Hf2Sc3Zr3 (Immm, No. 71) by r²SCAN → Sc-3d N(EF) per eV per Sc atom 0.99, Hf-5d N(EF) per eV per Hf atom 1.13, Zr-4d N(EF) per eV per Zr atom 1.55